Computed values

formula & symmetry & system & theory & remark & result & expt. \\
\hline
trigonal ordered Mg$_{0.5}$Zn$_{0.5}$O & P3m1 & +1% biaxial strain in the (0001) plane & WC & - & energy relative to the unstrained cell 1.368 meV/atom; mean in-plane stress, positive in tension 1.831 GPa & - \\
orthorhombic HfO$_9$Pb$_3$Ti$_2$ & Cmmm & - & BLYP & - & calculated band gap 2.21 eV & - \\
Ni2Cu & I4/mmm & +1% biaxial strain in the (001) plane & DFT-PBEsol & - & net moment 0.31 μB per atom & - \\
Sb$_2$Te$_3$ & - & nanosheet & DFT (LDA) & - & lattice constant a 4.189 Å; mean distance to the nearest neighbour 2.983 Å; height between the outermost atoms 7.291 Å & - \\
anatase-type O$_2$Sn & - & +1% uniaxial strain along [001] & GW (G0W0@PBE) & - & calculated smallest direct gap 3.791 eV & unstrained O2Sn (rutile, P42/mnm): band gap 3.7 eV \\
HfC & P63mc & - & HSE06@PBE & - & calculated smallest direct gap 1.436 eV & - \\
orthorhombic AlCrKO$_4$ & Imm2 & - & PBE+U & - & net moment 0.29 μB per atom & - \\
tetragonal NbO$_4$Zr & P$\bar{4}$m2 & - & DFT-PBE & - & density 6.182 g/cm³; mean distance to the nearest neighbour 2.058 Å; lattice constant a 3.591 Å; lattice constant c 5.169 Å; mean distance from the Nb site to its 4 nearest neighbours 2.043 Å & - \\
trigonal Se$_8$SnVZr$_2$ & P$\bar{3}$m1 & - & DFT (LDA) & - & density of states within about 0.4 eV of the Fermi level 0.457 states/eV per atom; largest spin moment on one atom 0.000 μB; spin polarisation near the Fermi level 47.27 % & - \\
trigonal ordered NbS$_{0.5}$SeTe$_{0.5}$ & P3m1 & on the lattice of Mo2SSe2Te & PBE+D3(BJ) & - & density of states within about 0.2 eV of the Fermi level 1.155 states/eV per atom & - \\
orthorhombic CGeSiSn & Pmm2 & - & MACE-MPA-0 (machine-learned potential) & doubtful: it relaxed to a cell whose proportions differ from the given one's by over 8% & volume 18.1 Å³ per atom & - \\
tetragonal AgScSe$_2$ & I4$_1$/amd & - & MACE-MPA-0 (machine-learned potential) & without LO-TO splitting & top optical phonon 162 cm⁻¹ & - \\
rutile IrO$_2$ & - & +1% uniaxial strain along [001] & SCAN & - & calculated band gap 0.00 eV & unstrained IrO2 (rutile, P42/mnm): band gap 0 eV (metallic, no gap) \\
orthorhombic GeHf$_2$O$_8$Zr & Pmm2 & - & SevenNet-l3i5 (machine-learned potential) & - & volume 11.2 Å³ per atom & - \\
orthorhombic CoFe$_2$Ni$_2$Pt$_3$ & Pmm2 & - & DFT-PBEsol & - & longest distance from Pt to its first shell of neighbours 2.644 Å & - \\
fluorite-type CoSi$_2$ & Fm$\bar{3}$m & - & optB88-vdW & - & density of states at the Fermi level 0.337 states/eV per atom; mean Fermi velocity 7.643 10⁵ m/s & - \\